Calculated properties

rhombohedral C4Nb2TaW (R3m, rhombohedral) by HSE12s → computed energy band gap 0.0 eV
orthorhombic AuPd4 (Immm, orthorhombic) by DFT-PBEsol → computed energy band gap 0.0 eV
rhombohedral GeSi5Sn4 (R3m, rhombohedral), +1% biaxial strain in the (10-10) plane by hybrid DFT (HSE06) (remark: doubtful) → computed energy band gap 0.2 eV
orthorhombic Ag12AuSb3 (Fmm2, orthorhombic) by hybrid DFT (HSE06) → computed energy band gap 0.0 eV